Calculated properties

GW (G0W0@r2SCAN) run on HP-Bi2O3 (#159), biaxially strained by +1.6% in the (0001) plane, cell otherwise fixed finished: calculated min. direct gap = 2.484 eV; vs measured: unstrained Bi2O3 (β, tetragonal, P-421c): band gap 2.58 eV
rev-vdW-DF2 run on ZnInAlS4 (I-4), +3% biaxial strain in the (100) plane finished: calculated min. direct gap = 1.871 eV
r²SCAN run on ZrTiSi2O8 (Immm) finished: calculated min. direct gap = 1.742 eV
r²SCAN run on AlB2As3 (#119) finished: calculated min. direct gap = 0.943 eV
DD-r2SCANH run on NaLiHfF6 (#149) finished: calculated min. direct gap = 13.81 eV
AK13 run on Sr2Sn (#225), under 8 GPa pressure finished: calculated min. direct gap = 1.051 eV
HSE06 run on pyrochlore Lu2Ti2O7 (#227), +1% [001] uniaxial strain finished: calculated min. direct gap = 4.313 eV
HISS run on Ga5P3Sb2 (R3m), +3% biaxial strain in the (11-20) plane, other dimensions held finished: calculated min. direct gap = 0.291 eV, elastic strain energy = 24.42 meV per atom, average in-plane stress (tensile positive) = 5.257 GPa